the reaction Si(CH3)2(OC(CF3)(CHC(CF3)(O)))* → hfac* + Si(CH3)2* on Cu(111), hfac: hexafluoroacetylacetonate
functional: optB88-vdW//rev-vdW-DF2
remark: the same calculation in rev-vdW-DF2 missed its lab check; the top lies below the separated reactants or products
energy barrier for the surface reaction from the adsorbed initial state: 0.49 eV

reaction Al(iPr-amd)Cl* → AlCl* + iPr-amd* on Al-terminated Ni2Al3(10-11), iPr-amd: N,N'-diisopropylacetamidinate
functional: RPBE//rev-vdW-DF2
energy barrier for the surface reaction from the adsorbed initial state: 0.90 eV

SiH2F* → SiH2* + F* step on ZrSi2(021) with Si termination and axes c < a < b
functional: r²SCAN+rVV10//rev-vdW-DF2
remark: the same calculation in rev-vdW-DF2 missed its lab check
energy barrier for the surface reaction from the adsorbed initial state: 0.81 eV

SiI3OCH3(ads) → SiI2OCH3(ads) + I(ads) on NbSi2(10-12) (Si termination, O precoverage 11.7 nm⁻²), 1.53 nm² cell
functional: RPBE//rev-vdW-DF2
remark: the surface itself rearranges; the layer has a lower arrangement that the search missed; the layer rearranges into a higher form than its reference, and a lower one may exist; may include a further rebuilding of the surface; the reactant is unbound in this method, so this means little
energy barrier for the surface reaction from the adsorbed initial state: 0.89 eV

the reaction ScCp3* → ScCp2* + (Cp)* on Sc/Si-terminated ScSi(010) (axes c < a < b)
functional: RPBE//rev-vdW-DF2
remark: an adsorbate's ring lies on the surface, and has nearly left its metal; only an estimate, as no saddle converged; the top lies below the separated reactants or products
energy barrier for the surface reaction from the adsorbed initial state: -0.09 eV

reaction AlH3(N(CH3)3)* → AlH2(N(CH3)3)* + H* on a molybdenum (110) surface precovered with 8.0 Cl nm⁻², 1.12 nm² cell
functional: RPBE//rev-vdW-DF2
remark: the layer rearranges into a higher form than its reference, and a lower one may exist; it may split as it lands; the barrier may be too high, as the path starts above the reactants' lowest state; the saddle has no imaginary mode on a rigid slab
energy barrier for the surface reaction from the adsorbed initial state: 0.42 eV

reaction Rh(CH2CHCH2)(CO)2* → Rh(CH2CHCH)(CO)2* + H* on Si-terminated MnP-type RhSi(011) (axes b < a < c) precovered with 3.8 CH2CHCH2 per nm², 1.58 nm² cell
functional: r²SCAN+rVV10//rev-vdW-DF2
remark: the same calculation in rev-vdW-DF2 missed its lab check on clean surfaces' barriers; the layer has a lower arrangement that the search missed; the barrier may be far too high, as the path may not begin at the reactant's lowest pose; the barrier may be too low, as DFT didn't follow the whole path
energy barrier for the surface reaction from the adsorbed initial state: 1.44 eV
transition-state destabilization relative to the clean surface, both energies referenced to the gas (positive = less stable): 1.00 eV

the reaction CH2* → CH* + H* on Al/Rh-terminated RhAl(110) precovered with 5.9 Al(CH3) per nm², 1.01 nm² cell
functional: optB88-vdW//rev-vdW-DF2
remark: the same calculation in rev-vdW-DF2 missed its lab check on clean surfaces' barriers; the surface itself rearranges; only an estimate, as no saddle converged
energy barrier for the surface reaction from the adsorbed initial state: 1.41 eV
transition-state destabilization relative to the clean surface, both energies referenced to the gas (positive = less stable): 1.47 eV

loss of one H atom from adsorbed CH3CH2CH3 to the W(110) surface, leaving CH3CHCH3* and H*
functional: optB88-vdW//rev-vdW-DF2
remark: the same calculation in rev-vdW-DF2 missed its lab check
energy barrier for the surface reaction from the adsorbed initial state: 0.70 eV
saddle-point energy with respect to the gaseous reactant: 0.26 eV

the reaction CH3CH(CH3)OH* → CH3C(CH3)OH* + H* on Ru(0001) precovered with 2.9 CH2CHCH2 per nm², 1.02 nm² cell
functional: RPBE//rev-vdW-DF2
remark: the reactant is unbound in this method, so this means little
energy barrier for the surface reaction from the adsorbed initial state: 1.40 eV

breakdown of Co(CH2CCH2)(CO)2 already adsorbed on cobalt (0001) into Co(CH2CCH2)(CO)* and CO*
functional: optB88-vdW//rev-vdW-DF2
remark: the same calculation in rev-vdW-DF2 missed its lab check; the saddle has no imaginary mode on a rigid slab; an earlier saddle may be higher
energy barrier for the surface reaction from the adsorbed initial state: 0.02 eV

reaction Rh(cod)(Cp)* → Rh(Cp)* + cod* on Rh(211) precovered with 11.2 H per nm², 1.78 nm² cell, cod: 1,5-cyclooctadiene
functional: r²SCAN+rVV10//rev-vdW-DF2
remark: the same calculation in rev-vdW-DF2 missed its lab check on clean surfaces' barriers; an adsorbate's ring lies on the surface, and has nearly left its metal; DFT didn't follow the whole path; the slab's lower magnetic state isn't used
energy barrier for the surface reaction from the adsorbed initial state: 1.77 eV

reaction Ni(PF3)* → Ni* + PF3* on Ni-terminated δ-Ni2Si(100) (axes b < a < c) precovered with 1.9 PF3 per nm², 1.05 nm² cell
functional: rev-vdW-DF2
remark: this method missed its lab check on clean surfaces' barriers
energy barrier for the surface reaction from the adsorbed initial state: 0.87 eV
reverse activation barrier from the separately adsorbed products: 0.85 eV

SiICH3* dissociation into CH3* + SiI* on the silicon-terminated (210) surface of HfSi (b < c < a setting)
functional: RPBE//rev-vdW-DF2
energy barrier for the surface reaction from the adsorbed initial state: 1.63 eV

the reaction Ta((CH3)3CN)(N(CH3)2)2(NH2)* → Ta((CH3)3CN)(N(CH3)2)2* + NH2* on N-terminated ε-TaN(10-11)
functional: rev-vdW-DF2
remark: this method missed its lab check; the barrier may be far too high, as the path may not begin at the reactant's lowest pose
energy barrier for the surface reaction from the adsorbed initial state: 0.91 eV

MoO2I_ads → MoOI_ads + O_ads on silicon-terminated Mo5Si3(110)
functional: RPBE//rev-vdW-DF2
remark: the saddle has no imaginary mode on a rigid slab
energy barrier for the surface reaction from the adsorbed initial state: 0.18 eV